Q: What does r2SCAN+rVV10 give for tetragonal VAg5Zn4 (P4/mmm)?
A: The density of states within about 0.2 eV of the Fermi level is 0.349 states/eV per atom, the spin polarisation near the Fermi level is 8.56 % and the largest spin moment on one atom is 2.029 μB.